Q: What does DFT (PBEsol) give for perovskite BaTiO3 with 1 Ba for Ti and 1 O vacancy in 8 formula units (lowest arrangement found, stress-free, space group Cm) (remark: not checked against measurements)?
A: The lowest zone-center optical phonon (39-atom cell, no LO-TO splitting) is 32 cm-1 and the highest zone-center optical phonon (39-atom cell, no LO-TO splitting) is 882 cm-1.